Relaxed structures from a DFT study of a Ga vacancy near the interface of HfO2 on GaAs(110)

They can include metastable forms and reference structures, such as a clean host or a free molecule. Learned potentials proposed many of the starting structures, and made any amorphous part.

A periodic cell (As48Ga47H4Hf39O78, net moment 1 μB), relaxed in r2SCAN:
216
Lattice="11.3358 0 0 0 12.0234 0 -0.0142 0.5917 27.5038" pbc="T T T"
As 7.094 0.102 0.02
Ga 8.241 2.27 0.136
As 1.258 0.102 0.313
As 6.934 4.382 0.303
Ga 2.846 2.039 0.434
As 1.338 4.035 0.437
Ga 8.734 10.362 0.534
Ga 2.655 10.143 0.604
Ga 8.547 6.171 0.675
As 7.368 8.317 0.667
Ga 2.621 6.033 0.825
As 1.27 8.085 0.85
Ga 5.862 0.181 2.206
As 9.859 2.183 2.196
Ga 0.049 0.226 2.427
As 4.304 2.114 2.415
Ga 5.661 4.167 2.413
As 4.327 10.235 2.373
Ga 0.01 4.096 2.481
As 4.331 6.212 2.505
Ga 5.722 8.237 2.513
As 9.975 6.13 2.627
As 10.004 10.244 2.612
Ga 11.275 8.187 2.946
As 7.123 0.175 4.334
Ga 8.54 2.155 4.283
As 1.46 0.21 4.444
Ga 2.918 2.172 4.441
As 7.085 4.125 4.398
As 1.475 4.171 4.441
Ga 2.938 10.253 4.433
Ga 2.912 6.181 4.517
As 7.153 8.173 4.476
Ga 8.507 6.098 4.592
Ga 8.537 10.205 4.552
As 1.575 8.226 4.908
Ga 5.758 0.229 6.345
As 9.928 2.196 6.317
Ga 11.331 0.178 6.442
Ga 5.727 4.132 6.43
Ga 11.271 4.259 6.381
As 10.046 6.371 6.422
Ga 5.722 8.218 6.439
As 4.378 10.27 6.39
As 4.284 2.178 6.462
As 4.367 6.168 6.463
As 10.031 10.14 6.484
As 1.254 8.275 7.549
Ga 2.778 10.137 8.231
Ga 8.53 2.187 8.331
As 1.448 4.237 8.32
Ga 8.546 6.182 8.3
Ga 2.756 6.333 8.294
As 7.14 12.192 8.35
As 1.433 0.19 8.441
Ga 2.83 2.198 8.436
As 7.105 4.184 8.439
Ga 8.559 10.165 8.411
As 7.109 8.192 8.452
As 9.99 2.208 10.307
Ga 0.105 4.191 10.333
As 4.107 10.18 10.344
Ga 5.618 12.16 10.27
As 4.225 2.166 10.449
Ga 5.573 4.22 10.367
As 9.892 6.116 10.383
As 4.161 6.265 10.396
Ga 5.616 8.242 10.393
As 9.989 10.204 10.451
Ga 0.071 12.231 10.503
Ga 11.139 8.124 10.761
Ga 8.466 2.28 12.194
As 7.24 12.175 12.15
As 1.515 4.171 12.325
Ga 8.355 6.217 12.332
As 6.985 4.205 12.387
As 6.996 8.236 12.407
Ga 2.741 10.234 12.434
Ga 8.549 10.127 12.482
Ga 2.917 2.136 12.562
Ga 2.971 6.138 12.579
As 1.454 8.128 12.556
As 1.361 12.245 12.629
Ga 5.675 12.097 13.919
Ga 11.301 4.487 14.135
As 9.973 2.335 14.169
As 9.644 6.237 14.385
Ga 11.147 8.193 14.424
As 4.143 10.23 14.373
As 4.35 2.064 14.549
Ga 5.684 4.175 14.51
Ga 5.634 8.244 14.475
Ga 11.109 12.24 14.617
As 4.265 6.193 14.704
As 9.775 10.199 14.669
H 8.93 2.397 15.264
O 1.112 5.039 15.44
O 6.482 11.683 15.586
H 6.594 8.457 15.688
O 7.011 4.144 15.95
O 0.391 8.017 16.312
O 0.075 0.738 16.508
Hf 4.364 11.937 16.605
Hf 8.32 5.631 16.732
Hf 1.567 6.251 16.817
O 8.657 7.903 17.216
O 9.069 3.836 17.294
Hf 10.238 9.072 17.342
O 6.522 6.314 17.436
Hf 7.232 11.627 17.378
O 3.083 1.202 17.466
O 5.853 1.209 17.457
O 2.729 10.761 17.477
Hf 10.386 2.343 17.648
Hf 6.921 2.881 17.617
O 3.24 7.498 17.635
O 8.525 1.328 17.683
O 2.896 4.922 17.696
O 5.368 10.521 17.761
O 8.981 10.673 17.808
O 5.094 3.795 17.863
Hf 4.638 5.953 18.035
O 0.253 5.555 18.069
Hf 1.293 12.205 18.059
O 1.081 2.474 18.208
Hf 3.21 3.029 18.39
Hf 3.705 9.308 18.481
O 8.717 5.959 18.745
O 0.065 10.428 18.685
Hf 7.421 7.58 18.941
O 10.807 0.942 19.133
O 10.618 7.953 19.069
O 5.281 7.772 19.245
O 7.247 11.799 19.487
Hf 9.324 11.698 19.611
O 7.159 3.23 19.661
O 10.418 3.472 19.677
Hf 10.548 5.944 19.653
O 2.154 9.082 19.874
O 7.704 9.29 19.883
O 1.936 0.684 19.987
O 4.346 2.151 20.047
O 4.922 5.242 19.992
O 2.254 3.764 20.058
O 4.213 10.371 20.222
Hf 0.722 2.421 20.443
Hf 0.164 9.162 20.39
Hf 6.285 10.486 20.66
O 7.255 6.834 20.841
Hf 8.779 3.399 20.939
O 8.934 1.254 20.98
Hf 5.533 3.457 20.979
O 0.67 6.402 21.055
O 10.133 10.61 21.101
O 9.413 5.291 21.239
Hf 3.493 0.596 21.251
Hf 5.264 6.8 21.286
O 3.291 7.074 21.463
Hf 2.26 5.175 21.574
O 5.429 12.111 21.621
O 10.051 8.048 21.711
Hf 3.128 9.17 21.752
O 5.294 8.831 21.896
O 0.169 1.286 22.091
O 0.887 3.705 22.121
O 7.224 4.342 22.128
O 4.112 4.291 22.255
O 1.144 8.93 22.251
O 7.541 10.856 22.349
O 2.896 1.876 22.59
Hf 8.188 6.266 22.595
O 3.068 11.064 22.582
O 5.933 2.32 22.716
Hf 9.204 9.58 22.769
Hf 9.675 0.892 22.873
O 9.329 2.99 22.86
Hf 0.209 7.261 23.098
O 5.879 6.507 23.201
O 1.782 5.9 23.4
O 7.748 8.271 23.361
Hf 6.263 12.277 23.416
O 10.002 6.057 23.633
Hf 0.945 2.426 23.756
O 10.044 11.144 23.817
Hf 5.808 8.649 23.934
Hf 4.231 3.049 23.975
Hf 7.612 3.185 24.027
O 3.531 8.824 23.966
O 7.918 1.137 24.055
O 10.26 8.604 24.221
O 5.545 10.605 24.315
O 4.594 0.96 24.499
O 7.822 5.329 24.495
O 10.719 1.45 24.625
Hf 3.423 11.384 24.578
O 1.725 12.435 24.675
O 2.429 3.221 24.841
O 4.017 5.047 24.812
O 0.189 4.226 24.904
O 5.93 3.532 25.028
Hf 5.832 5.683 25.226
O 0.897 7.283 25.206
Hf 2.041 5.258 25.314
Hf 9.825 5.091 25.399
O 0.97 9.869 25.396
Hf 11.312 11.678 25.426
O 5.685 7.623 25.584
Hf 2.574 8.544 25.703
O 8.825 3.371 25.792
Hf 10.742 8.581 26.131
O 3.43 10.318 26.337
O 3.122 6.777 26.452
O 9.761 6.781 26.592
O 10.021 10.438 26.623
H 3.888 2.606 26.782
H 6.483 8.889 26.954

A periodic cell (As48Ga47H4Hf39O78, net moment 1 μB), relaxed in r2SCAN:
216
Lattice="11.3358 0 0 0 12.0234 0 -0.0142 0.5917 27.5038" pbc="T T T"
Ga 8.157 2.268 0.102
As 1.232 0.104 0.299
As 6.785 4.351 0.283
Ga 2.822 2.039 0.433
As 1.318 4.027 0.435
Ga 8.673 10.35 0.494
Ga 8.401 6.134 0.559
As 7.274 8.309 0.646
Ga 2.595 10.131 0.593
Ga 2.592 6.034 0.832
As 1.227 8.072 0.825
Ga 5.877 0.209 2.182
As 9.775 2.137 2.183
As 4.336 10.242 2.324
Ga 11.307 0.179 2.371
As 4.297 2.117 2.41
Ga 11.265 4.041 2.431
As 9.869 6.066 2.443
Ga 5.583 4.222 2.451
Ga 5.681 8.2 2.542
As 4.185 6.249 2.63
As 9.948 10.188 2.553
Ga 11.181 8.076 2.872
Ga 8.5 2.153 4.305
As 1.38 0.22 4.424
As 7.075 0.164 4.351
Ga 2.95 2.144 4.442
As 1.449 4.079 4.371
As 7.054 4.148 4.419
Ga 8.486 6.116 4.431
Ga 3.146 10.614 4.406
As 7.136 8.186 4.486
Ga 8.527 10.229 4.527
Ga 2.614 6.234 4.635
As 0.619 7.854 5.232
As 10.162 6.257 6.222
As 9.934 2.165 6.328
Ga 5.711 0.178 6.389
Ga 0.066 4.126 6.371
Ga 5.672 4.206 6.446
Ga 5.692 8.168 6.445
As 10.031 10.106 6.441
As 4.288 2.178 6.483
As 4.221 6.205 6.516
As 4.261 10.184 6.493
Ga 0.005 12.158 6.494
Ga 8.532 2.212 8.342
As 1.496 4.223 8.365
As 7.195 4.282 8.377
Ga 8.68 6.324 8.379
As 1.308 8.189 8.362
As 7.131 8.234 8.439
As 7.17 12.189 8.356
Ga 2.853 2.183 8.479
Ga 2.758 10.119 8.504
Ga 8.636 10.177 8.463
As 1.442 12.205 8.493
Ga 2.83 6.312 8.558
As 9.996 2.221 10.323
Ga 0.092 4.215 10.34
Ga 5.714 12.19 10.335
As 4.31 2.19 10.447
Ga 5.708 4.228 10.4
As 10.005 6.222 10.431
As 4.299 6.222 10.531
Ga 0.186 8.169 10.499
Ga 5.69 8.239 10.452
As 4.239 10.224 10.452
As 10.041 10.155 10.507
Ga 0.037 12.217 10.529
Ga 8.527 2.289 12.247
As 7.308 12.197 12.208
As 1.558 4.189 12.312
Ga 8.428 6.23 12.327
As 7.07 4.21 12.421
As 7.066 8.244 12.451
Ga 8.61 10.136 12.488
Ga 2.783 10.216 12.489
Ga 2.956 2.153 12.556
As 1.5 8.126 12.592
As 1.409 12.246 12.616
Ga 3.015 6.159 12.666
Ga 5.699 12.113 13.933
Ga 0.024 4.506 14.136
As 10.055 2.346 14.196
As 9.697 6.246 14.395
Ga 11.21 8.202 14.42
As 4.187 10.24 14.414
Ga 5.723 4.171 14.509
Ga 5.686 8.257 14.508
As 4.367 2.078 14.556
Ga 11.164 12.235 14.612
As 9.829 10.203 14.677
As 4.342 6.19 14.77
H 9.01 2.398 15.293
O 1.187 5.069 15.422
O 6.514 11.703 15.595
H 6.639 8.494 15.723
O 7.041 4.134 15.95
O 0.412 8.025 16.332
O 0.089 0.732 16.515
Hf 4.377 11.948 16.615
Hf 8.342 5.626 16.727
Hf 1.563 6.264 16.833
O 8.67 7.901 17.21
O 9.079 3.835 17.307
Hf 10.247 9.075 17.331
O 6.539 6.308 17.429
Hf 7.24 11.627 17.386
O 3.085 1.207 17.468
O 5.858 1.209 17.472
O 2.734 10.767 17.478
Hf 10.394 2.34 17.639
Hf 6.927 2.882 17.615
O 3.236 7.504 17.629
O 8.534 1.326 17.689
O 2.887 4.932 17.722
O 5.094 3.794 17.846
O 5.377 10.527 17.774
O 8.983 10.668 17.816
O 0.225 5.535 18.043
Hf 4.64 5.956 17.995
Hf 1.3 12.204 18.06
O 1.085 2.478 18.21
Hf 3.209 3.036 18.389
Hf 3.704 9.311 18.474
O 8.718 5.961 18.743
O 0.065 10.432 18.686
Hf 7.427 7.579 18.924
O 10.812 0.948 19.135
O 10.629 7.945 19.06
O 5.279 7.772 19.228
O 7.256 11.805 19.497
Hf 10.546 5.933 19.644
Hf 9.332 11.701 19.605
O 7.157 3.231 19.656
O 10.42 3.473 19.682
O 2.151 9.076 19.867
O 7.694 9.285 19.883
O 1.93 0.678 19.991
O 4.34 2.147 20.045
O 4.914 5.237 19.978
O 2.249 3.758 20.062
O 4.2 10.376 20.218
Hf 0.719 2.416 20.442
Hf 0.159 9.159 20.379
Hf 6.278 10.488 20.644
O 7.248 6.831 20.826
Hf 8.776 3.394 20.931
O 8.931 1.256 20.98
Hf 5.525 3.462 20.966
O 0.663 6.392 21.05
O 10.126 10.606 21.096
Hf 3.488 0.59 21.247
O 9.4 5.288 21.23
Hf 5.254 6.808 21.251
O 3.282 7.07 21.461
Hf 2.255 5.17 21.57
O 5.421 12.105 21.619
O 10.038 8.042 21.695
Hf 3.115 9.168 21.743
O 5.278 8.835 21.885
O 0.154 1.282 22.092
O 0.881 3.7 22.124
O 7.21 4.334 22.116
O 4.097 4.275 22.247
O 1.133 8.923 22.243
O 7.526 10.848 22.348
O 2.876 1.867 22.587
Hf 8.169 6.261 22.577
O 3.055 11.059 22.576
O 5.922 2.312 22.711
Hf 9.189 9.573 22.751
Hf 9.657 0.893 22.872
O 9.313 2.991 22.865
Hf 0.191 7.253 23.08
O 5.859 6.504 23.173
O 1.765 5.896 23.395
O 7.736 8.262 23.351
Hf 6.248 12.264 23.413
O 9.983 6.049 23.615
Hf 0.931 2.415 23.753
O 10.027 11.139 23.806
Hf 5.797 8.642 23.916
Hf 4.204 3.034 23.959
Hf 7.574 3.178 24
O 3.509 8.831 23.967
O 7.899 1.133 24.054
O 10.249 8.599 24.2
O 5.532 10.594 24.32
O 4.572 0.944 24.489
O 7.794 5.317 24.476
O 10.702 1.443 24.626
Hf 3.406 11.362 24.572
O 1.706 12.414 24.673
O 2.412 3.204 24.849
O 3.983 5.043 24.786
O 0.169 4.214 24.898
O 5.898 3.525 25.012
Hf 5.795 5.675 25.192
O 0.869 7.266 25.201
Hf 2.015 5.246 25.303
Hf 9.795 5.077 25.369
O 0.943 9.855 25.387
Hf 11.287 11.661 25.409
O 5.661 7.612 25.563
Hf 2.545 8.527 25.696
O 8.779 3.374 25.8
Hf 10.709 8.563 26.114
O 3.396 10.302 26.346
O 3.097 6.762 26.459
O 9.688 6.771 26.54
O 9.976 10.418 26.601
H 3.873 2.588 26.794
H 6.333 8.929 26.976
As 7.021 0.684 27.48

A periodic cell (As48Ga47H4Hf39O78, charge +1), relaxed in r2SCAN:
216
Lattice="11.3358 0 0 0 12.0234 0 -0.0142 0.5917 27.5038" pbc="T T T"
As 7.21 0.024 0.069
Ga 8.236 2.249 0.107
As 1.262 0.111 0.304
As 6.943 4.373 0.307
Ga 2.851 2.047 0.43
As 1.355 4.037 0.44
Ga 2.641 10.14 0.54
Ga 8.884 10.283 0.629
Ga 2.678 6.03 0.737
Ga 8.585 6.146 0.665
As 1.306 8.069 0.733
As 7.418 8.298 0.68
Ga 5.93 0.213 2.197
As 9.82 2.119 2.192
As 4.377 10.249 2.281
Ga 0.006 0.152 2.389
As 4.339 2.128 2.412
Ga 5.681 4.199 2.413
Ga 11.299 4.026 2.451
As 4.312 6.231 2.481
Ga 5.738 8.216 2.481
As 10.07 6.143 2.598
As 10.246 10.01 2.695
Ga 0.493 7.901 3.052
Ga 2.557 6.45 4.243
Ga 8.516 2.169 4.289
Ga 3.142 10.628 4.329
As 7.143 0.138 4.357
As 1.411 0.283 4.422
Ga 2.955 2.235 4.435
As 1.463 4.203 4.378
As 7.091 4.181 4.427
Ga 8.516 6.178 4.468
As 7.122 8.202 4.487
Ga 8.589 10.175 4.466
As 9.912 2.206 6.329
As 4.087 6.294 6.307
Ga 5.715 0.206 6.356
Ga 0.052 4.194 6.378
Ga 5.588 4.275 6.373
As 0.075 8.218 6.372
Ga 5.641 8.189 6.428
As 4.241 10.219 6.432
Ga 0.026 0.205 6.479
As 4.282 2.203 6.467
As 9.91 6.22 6.518
As 9.91 10.195 6.564
Ga 8.46 2.237 8.326
As 7.09 0.19 8.373
As 1.436 4.211 8.378
As 7.01 4.243 8.397
Ga 2.828 6.225 8.416
Ga 2.768 10.255 8.427
As 1.383 0.232 8.507
Ga 2.843 2.203 8.466
Ga 8.444 6.232 8.506
As 1.348 8.213 8.508
As 7.02 8.227 8.463
Ga 8.48 10.195 8.565
As 9.914 2.243 10.31
Ga 5.625 12.213 10.342
Ga 0.029 4.219 10.362
Ga 5.584 4.219 10.423
As 4.14 10.232 10.448
As 4.209 2.186 10.484
As 4.194 6.245 10.472
As 9.883 6.186 10.468
Ga 5.593 8.255 10.459
As 9.941 10.199 10.542
Ga 11.304 0.228 10.552
Ga 11.298 8.173 10.563
Ga 8.442 2.308 12.24
As 7.225 12.211 12.207
As 1.477 4.19 12.325
As 6.974 4.224 12.427
Ga 8.335 6.237 12.376
As 6.976 8.255 12.453
Ga 2.683 10.242 12.491
Ga 8.514 10.152 12.533
Ga 2.873 2.16 12.592
Ga 2.923 6.164 12.622
As 1.414 8.14 12.557
As 1.317 12.267 12.638
Ga 5.628 12.137 13.943
Ga 11.277 4.505 14.148
As 9.962 2.352 14.187
As 9.635 6.258 14.408
Ga 11.142 8.209 14.422
As 4.114 10.256 14.395
Ga 5.651 4.187 14.532
Ga 5.591 8.264 14.504
As 4.296 2.096 14.579
Ga 11.076 12.248 14.637
As 4.237 6.207 14.722
As 9.756 10.206 14.689
H 8.904 2.424 15.264
O 1.119 5.051 15.424
O 6.453 11.691 15.591
H 6.549 8.482 15.717
O 6.995 4.146 15.946
O 0.384 8.025 16.306
O 0.063 0.736 16.506
Hf 4.356 11.929 16.628
Hf 8.307 5.632 16.737
Hf 1.556 6.255 16.815
O 8.646 7.902 17.214
O 9.05 3.834 17.296
Hf 10.23 9.069 17.343
O 6.51 6.316 17.432
Hf 7.232 11.634 17.375
O 3.068 1.194 17.472
O 5.841 1.209 17.466
O 2.721 10.755 17.485
Hf 6.913 2.88 17.613
O 3.23 7.494 17.635
O 8.512 1.328 17.662
Hf 10.374 2.344 17.652
O 2.883 4.921 17.692
O 5.364 10.519 17.775
O 8.975 10.671 17.811
O 5.084 3.795 17.86
O 0.232 5.544 18.048
Hf 4.628 5.949 18.033
Hf 1.28 12.198 18.059
O 1.069 2.467 18.204
Hf 3.199 3.026 18.378
Hf 3.698 9.3 18.482
O 8.706 5.96 18.745
O 0.059 10.422 18.683
Hf 7.413 7.582 18.938
O 10.792 0.935 19.128
O 10.619 7.945 19.06
O 5.274 7.773 19.245
O 7.245 11.799 19.481
Hf 10.541 5.936 19.642
Hf 9.319 11.684 19.616
O 7.156 3.224 19.654
O 10.409 3.463 19.671
O 2.152 9.07 19.869
O 7.707 9.29 19.885
O 1.921 0.673 19.985
O 4.335 2.142 20.037
O 2.245 3.753 20.045
O 4.913 5.237 19.988
O 4.199 10.375 20.223
Hf 0.714 2.409 20.438
Hf 0.164 9.153 20.382
Hf 6.277 10.483 20.646
O 7.251 6.828 20.835
Hf 8.773 3.39 20.935
O 8.928 1.247 20.982
Hf 5.526 3.448 20.961
O 0.668 6.388 21.042
O 10.137 10.601 21.101
Hf 3.491 0.579 21.234
O 9.41 5.281 21.232
Hf 5.261 6.797 21.277
O 3.289 7.064 21.457
Hf 2.265 5.162 21.554
O 5.429 12.109 21.61
O 10.048 8.034 21.696
Hf 3.128 9.161 21.746
O 5.297 8.827 21.883
O 0.163 1.274 22.089
O 0.896 3.688 22.116
O 7.218 4.338 22.12
O 4.105 4.269 22.237
O 1.143 8.917 22.244
O 7.542 10.852 22.337
O 2.9 1.852 22.587
Hf 8.186 6.257 22.583
O 3.063 11.054 22.575
O 5.94 2.315 22.71
Hf 9.201 9.569 22.753
Hf 9.668 0.887 22.874
O 9.324 2.985 22.861
Hf 0.208 7.244 23.071
O 5.871 6.501 23.196
O 7.749 8.26 23.344
O 1.779 5.882 23.38
Hf 6.268 12.267 23.402
O 10.001 6.044 23.623
Hf 0.953 2.403 23.748
O 10.036 11.133 23.817
Hf 5.814 8.648 23.924
O 3.551 8.81 23.944
Hf 4.234 3.033 23.958
Hf 7.595 3.179 24.009
O 7.914 1.133 24.061
O 10.259 8.591 24.202
O 5.55 10.601 24.306
O 4.607 0.953 24.501
O 7.816 5.318 24.487
O 10.721 1.438 24.621
Hf 3.427 11.384 24.559
O 1.727 12.433 24.676
O 2.436 3.196 24.843
O 4.019 5.025 24.765
O 0.191 4.207 24.898
O 5.927 3.522 25.034
Hf 5.822 5.682 25.2
O 0.904 7.267 25.182
Hf 2.046 5.23 25.277
O 0.984 9.859 25.346
Hf 9.825 5.073 25.378
Hf 11.315 11.657 25.401
O 5.716 7.623 25.581
Hf 2.581 8.524 25.67
O 8.819 3.361 25.795
Hf 10.761 8.553 26.099
O 3.442 10.311 26.311
O 3.16 6.739 26.38
O 9.774 6.757 26.585
O 10.064 10.414 26.638
H 3.909 2.59 26.799
H 6.559 8.909 26.946

A periodic cell (As48Ga47H4Hf39O78, charge +1), relaxed in r2SCAN:
216
Lattice="11.3358 0 0 0 12.0234 0 -0.0142 0.5917 27.5038" pbc="T T T"
As 7.062 0.129 0.006
Ga 8.215 2.295 0.11
As 1.319 0.15 0.268
As 6.893 4.394 0.292
Ga 2.904 2.085 0.44
As 1.423 4.089 0.476
Ga 8.705 10.399 0.508
Ga 8.503 6.178 0.634
Ga 2.694 10.178 0.58
As 7.359 8.343 0.681
Ga 2.698 6.097 0.828
As 1.316 8.118 0.761
Ga 5.889 0.199 2.216
As 9.837 2.196 2.175
Ga 0.074 0.247 2.338
As 4.347 2.137 2.439
Ga 11.325 4.104 2.433
Ga 5.666 4.233 2.428
As 4.334 10.261 2.406
As 4.391 6.312 2.549
As 9.963 6.161 2.564
Ga 5.841 8.344 2.622
As 9.988 10.307 2.594
Ga 11.234 8.235 2.708
Ga 8.504 2.265 4.274
As 1.391 0.203 4.414
As 7.145 0.231 4.359
Ga 2.921 2.133 4.436
As 1.494 4.139 4.382
As 7.103 4.255 4.42
Ga 2.854 10.265 4.415
Ga 2.894 6.155 4.501
Ga 8.5 6.275 4.515
As 1.449 8.171 4.605
As 7.34 8.441 4.607
Ga 8.912 10.59 4.8
Ga 10.949 11.961 6.17
Ga 5.691 0.173 6.315
As 9.911 2.194 6.293
Ga 0.106 4.102 6.381
Ga 5.7 4.158 6.425
Ga 5.725 8.234 6.423
As 4.261 10.204 6.419
As 4.274 2.155 6.463
As 10.019 6.125 6.47
As 4.335 6.191 6.472
As 11.256 8.291 6.565
As 7.117 0.182 8.322
Ga 8.553 2.196 8.328
As 1.213 12.088 8.292
Ga 2.762 2.031 8.395
As 1.477 4.121 8.385
As 7.098 4.166 8.431
Ga 2.782 10.213 8.388
Ga 2.918 6.096 8.462
Ga 8.553 6.154 8.47
As 1.478 8.087 8.473
As 7.088 8.145 8.463
Ga 8.321 10.177 8.806
As 9.975 2.176 10.321
Ga 5.655 12.152 10.33
As 4.192 2.093 10.42
Ga 5.611 4.125 10.412
Ga 0.076 4.158 10.369
As 4.157 10.184 10.424
As 9.93 6.123 10.469
As 4.254 6.168 10.516
Ga 0.046 8.078 10.509
Ga 5.616 8.206 10.466
As 10.023 10.131 10.518
Ga 0.042 12.194 10.474
Ga 8.489 2.252 12.238
As 7.261 12.158 12.192
As 1.525 4.139 12.33
As 7.001 4.152 12.42
Ga 8.356 6.178 12.361
As 1.449 8.095 12.546
As 7.004 8.205 12.452
Ga 8.545 10.099 12.519
Ga 2.73 10.193 12.486
Ga 2.909 2.091 12.563
As 1.349 12.207 12.6
Ga 2.96 6.118 12.652
Ga 5.665 12.081 13.933
Ga 11.316 4.482 14.145
As 10.002 2.326 14.188
As 9.655 6.222 14.397
Ga 11.16 8.178 14.408
As 4.143 10.213 14.404
As 4.332 2.043 14.548
Ga 5.68 4.145 14.528
Ga 5.627 8.23 14.513
Ga 11.112 12.225 14.623
As 4.284 6.168 14.741
As 9.787 10.184 14.667
H 8.951 2.388 15.276
O 1.149 5.062 15.414
O 6.488 11.675 15.585
H 6.598 8.457 15.712
O 7.012 4.126 15.947
O 0.388 8.019 16.298
O 0.077 0.724 16.504
Hf 4.36 11.935 16.621
Hf 8.318 5.626 16.739
Hf 1.558 6.257 16.822
O 8.656 7.897 17.208
O 9.059 3.831 17.301
Hf 10.237 9.068 17.34
O 6.519 6.306 17.43
Hf 7.232 11.623 17.378
O 3.078 1.203 17.469
O 5.847 1.204 17.454
O 2.728 10.762 17.479
Hf 6.915 2.876 17.619
O 3.229 7.498 17.624
O 8.522 1.324 17.68
Hf 10.382 2.343 17.651
O 2.88 4.927 17.707
O 5.369 10.52 17.768
O 8.982 10.67 17.804
O 5.083 3.792 17.851
O 0.221 5.544 18.038
Hf 4.629 5.951 18.022
Hf 1.289 12.201 18.061
O 1.073 2.476 18.202
Hf 3.2 3.032 18.389
Hf 3.701 9.304 18.479
O 8.709 5.962 18.746
O 0.068 10.427 18.677
Hf 7.412 7.584 18.933
O 10.803 0.944 19.132
O 10.622 7.949 19.058
O 5.271 7.773 19.232
O 7.246 11.808 19.484
Hf 10.544 5.94 19.643
Hf 9.318 11.703 19.608
O 7.152 3.233 19.657
O 10.413 3.475 19.674
O 2.153 9.078 19.866
O 7.693 9.296 19.873
O 1.928 0.69 19.988
O 4.337 2.158 20.042
O 4.914 5.244 19.982
O 2.242 3.765 20.058
O 4.203 10.381 20.218
Hf 0.714 2.423 20.445
Hf 0.163 9.163 20.38
Hf 6.276 10.494 20.65
O 7.246 6.84 20.831
Hf 8.772 3.407 20.933
O 8.931 1.263 20.979
Hf 5.526 3.466 20.969
O 0.666 6.405 21.043
O 10.132 10.613 21.091
Hf 3.488 0.604 21.245
O 9.409 5.298 21.232
Hf 5.255 6.805 21.274
O 3.284 7.08 21.456
Hf 2.256 5.179 21.567
O 5.426 12.123 21.611
O 10.046 8.053 21.699
Hf 3.126 9.177 21.744
O 5.294 8.839 21.879
O 0.164 1.293 22.096
O 0.882 3.711 22.125
O 7.215 4.354 22.119
O 4.107 4.301 22.247
O 1.141 8.936 22.242
O 7.537 10.867 22.341
O 2.893 1.885 22.589
Hf 8.183 6.279 22.58
O 3.064 11.072 22.576
O 5.93 2.332 22.713
Hf 9.2 9.592 22.753
Hf 9.666 0.91 22.873
O 9.32 3.005 22.858
Hf 0.204 7.266 23.078
O 5.869 6.523 23.192
O 7.748 8.28 23.341
O 1.771 5.904 23.392
Hf 6.26 12.289 23.405
O 9.998 6.065 23.622
Hf 0.946 2.432 23.756
O 10.036 11.158 23.813
Hf 5.812 8.667 23.918
O 3.54 8.823 23.943
Hf 4.223 3.064 23.968
Hf 7.594 3.2 24.011
O 7.91 1.153 24.056
O 10.256 8.615 24.206
O 5.537 10.621 24.303
O 4.593 0.978 24.498
O 7.811 5.345 24.483
O 10.712 1.469 24.627
Hf 3.42 11.407 24.563
O 1.718 12.458 24.657
O 2.425 3.234 24.848
O 4.004 5.069 24.792
O 0.184 4.25 24.938
O 5.919 3.555 25.021
Hf 5.818 5.707 25.204
O 0.896 7.296 25.191
Hf 2.035 5.275 25.307
Hf 9.807 5.112 25.384
O 0.969 9.892 25.352
Hf 11.309 11.692 25.406
O 5.714 7.648 25.576
Hf 2.57 8.559 25.668
O 8.809 3.392 25.792
Hf 10.746 8.597 26.105
O 3.436 10.33 26.318
O 3.139 6.804 26.441
O 9.749 6.8 26.585
O 10.031 10.456 26.636
H 3.947 2.684 26.793
H 6.378 8.909 27.04
